single Ni interstitial in amorphous sp² BN, net charge +2, mean of per-cell minimum-energy sites by r2SCAN (remark: this method missed its lab check; the glass is a bond-switching model) → d$_{min}$(Ni–X), X = any neighbouring atom 1.95 Å
GaAs (space group F-43m), Ni on Ga's site at the As core of the Lomer edge dislocation, Burgers vector 1/2⟨110⟩, line along ⟨110⟩, glide plane (001), core structure: 5/7 ring, one defect per 16.0 Å of line by r2SCAN (remark: the crystal between the cell's cores is strongly sheared) → nearest-neighbor distance of Ni in bulk, q = -1 2.35 Å, Löwdin atomic charge on Ni in the bulk (q = -1) 0.81 e, local magnetic moment of Ni in the bulk host, charge state -1 (Hirshfeld partitioning) 1.25 Bohr magnetons
GaP (space group F-43m), interstitial Ni at the P core of the 90° Shockley partial, Burgers vector 1/6⟨112⟩, line along ⟨110⟩, glide plane (111), core structure: glide set, with the double-period reconstruction, one defect per 15.4 Å of line by r2SCAN → nearest-neighbor distance of Ni in bulk, q = 0 2.26 Å, Löwdin atomic charge on Ni in the bulk (q = 0) 0.52 e, relaxation volume in the bulk, charge state 0 6.0 Å³
Ni atom inserted into amorphous HfSiO$_4$, net charge 0, mean of per-cell minimum-energy sites by r2SCAN (remark: this method missed its lab check; a learned potential made the glass) → d$_{min}$(Ni–X), X = any neighbouring atom 1.84 Å